First-principles data

[DFT (PBEsol)] scheelite-type EuMoO4, (001) surface plane, slab thickness = 11.5 Å: average nearest-neighbour interatomic distance = 1.897 Å, film thickness t from the outermost nuclear positions = 10.45 Å, minimum interatomic distance = 1.758 Å
[DFT (r2SCAN)] CrBr2 [P42/mnm], (001) surface, 5.6 Å film: average nearest-neighbour interatomic distance = 2.550 Å, film thickness t from the outermost nuclear positions = 3.759 Å, minimum interatomic distance = 2.508 Å
[r²SCAN+rVV10] MoSn4S10 [C2/m], sheet, 1 layer: average nearest-neighbour interatomic distance = 2.517 Å, vertical height h between the lowest and highest atoms = 2.936 Å, lattice parameter a = 6.311 Å, cell length b = 18.26 Å
[DFT (r2SCAN)] cubic MgScCu2 [Fm-3m, #225], (110) surface plane, slab thickness = 4.5 Å: average nearest-neighbour interatomic distance = 2.584 Å, film thickness t from the outermost nuclear positions = 2.533 Å, minimum interatomic distance = 2.577 Å
[DFT (PBEsol)] rhombohedral CaPd2NiGa4 [R-3m, #166], (10-10) surface plane, slab thickness = 3.6 Å: average nearest-neighbour interatomic distance = 2.497 Å, film thickness t from the outermost nuclear positions = 4.322 Å, minimum interatomic distance = 2.322 Å
[r²SCAN+D3(BJ)] rhombohedral TiSe2 [R-3m, #166], nanosheet, 2 ML: average nearest-neighbour interatomic distance = 2.547 Å, vertical height h between the lowest and highest atoms = 9.310 Å, average layer spacing d_avg = 6.259 Å
[DFT (r2SCAN)] hexagonal TiZnGa [P63/mmc, #194], (11-20) surface plane, slab thickness = 4.2 Å: average nearest-neighbour interatomic distance = 2.700 Å, film thickness t from the outermost nuclear positions = 2.627 Å, minimum interatomic distance = 2.693 Å
[DFT (r2SCAN)] tetragonal VAu3 [P4/nmm, #129], (101) surface plane, slab thickness = 9.1 Å: average nearest-neighbour interatomic distance = 2.636 Å, film thickness t from the outermost nuclear positions = 8.891 Å, minimum interatomic distance = 2.208 Å